| crystal | space group | functional | remark | E$_{form}$ [eV/atom] |
|---|---|---|---|---|
| CaBaSi$_4$ | P$\bar{3}$m1, no. 164 | rSCAN | doubtful: it includes the strain energy of another functional's geometry | -0.4 |
| LiAgSc2Se3Te | P1 | N12 | doubtful: it includes the strain energy of another functional's geometry | -1.0 |
| Ga$_2$In$_2$Mg$_4$SrBa | Amm2, no. 38 | r2SCAN+SOC | - | -0.4 |
| Ir$_{10}$CrTa | C2/m, no. 12 | HSE | - | -0.3 |
| Ba$_2$Zn$_2$SiGa | P$\bar{6}$m2, no. 187 | r²SCAN | - | -0.4 |
| SnInCu$_2$Ni$_2$ | I4mm, no. 107 | MACE-MPA-0 (machine-learned potential) | - | -0.1 |
| TiNbWN3 | Cm | BLYP | doubtful: it includes the strain energy of another functional's geometry | -0.9 |
| L11 AgPd | R$\bar{3}$m, no. 166 | HSE | doubtful: it includes the strain energy of another functional's geometry | -0.1 |